Simulation summary

Crystal, Symmetry, Functional, Remark, Highest optical phonon frequency at Γ [cm⁻¹]
Lu2SSeH2, #164, DFT (PBEsol), without LO-TO splitting, 1234
Ag7TaO6, #146, DFT (r2SCAN), without LO-TO splitting, 716
Cd2P2O7, #12, MACE-MPA-0 (machine-learned potential), without LO-TO splitting, 1029
ScTiCu4Al2, #123, PET-OMat-S (machine-learned potential), without LO-TO splitting, 311